formula, space group, method, mean atomic volume [Å^3/atom]
CdMg3ZnS2Te3, "Cm, No. 8", MACE-MPA-0 (machine-learned potential), 29.3